Simulation summary

| Formula | Symmetry | System | Functional | Remark | Result | measured |
|---|---|---|---|---|---|---|
| Y3Sc2AlN6 | P3m1 | P3m1 order with 29% unlike pairs | PET-MAD-S 1.6 (machine-learned potential) | - | volume 12.5 Å³ per atom | - |
| TiSSe | R3m | - | LDA (VWN) | - | mean Fermi velocity 2.091 10⁵ m/s | - |
| Heusler TaRu2Al | - | on the lattice of MoRu2Al | PBEsol | - | mean distance to the nearest neighbour 2.622 Å; mean distance from the Ta site to its 8 nearest neighbours 2.622 Å | - |
| TiSiO4 | F-43m | +3.6% shear strain between [110] and [001] | r2SCAN | doubtful | mean electron effective mass 4.09 electron masses | - |
| Mg2PCl | R3m | - | MACE-MPA-0 (machine-learned potential) | - | elastic constant C44 6.52 GPa; Poisson's ratio (Hill average) 0.372; longitudinal speed of sound in a polycrystal 4.737 km/s; transverse speed of sound in a polycrystal 2.138 km/s; elastic Debye temperature 244.2 K | - |
| NaCrO2 | C2/m | -3% biaxial strain in the (001) plane | PET-OMat-S (machine-learned potential) | doubtful | energy relative to the unstrained cell 19.94 meV/atom; mean in-plane stress, positive in tension -10.37 GPa | - |
| LiSn3O4 | Cmmm | at 20 GPa | PBE | - | lattice constant a 6.673 Å; lattice constant b 9.011 Å; lattice constant c 3.278 Å; density 7.196 g/cm³; mean distance to the nearest neighbour 2.192 Å; mean distance from the Sn site to its first shell of neighbours 2.356 Å | - |
| V2H | C2/m | -1.5% biaxial strain in the (001) plane | PBE | - | calculated band gap 0.00 eV | unstrained VH0.5 (alloy): band gap 0 eV (a metal, no gap) |